Calculated properties

HSE06 hybrid DFT run on sinoite (Si2N2O), Al_Si–Va_N, lowest formation energy configuration for each q (remark: the supercell may bias an open shell's anisotropy; not checked against measurements) finished: ε(0/-1) − E_VBM at ΔV/V = -1.5% (hydrostatic) = 4.239 eV, ε(0/-1) − E_VBM at ΔV/V = +1.5% (hydrostatic) = 4.089 eV, ε(0/-1) − E_VBM at -2% biaxial (001) strain = 4.120 eV, ε(0/-1) − E_VBM at +2% biaxial (001) strain = 4.181 eV, ε(0/-1) − E_VBM under [100] uniaxial stress at -1% strain = 4.177 eV, ε(0/-1) − E_VBM under [100] uniaxial stress at +1% strain = 4.129 eV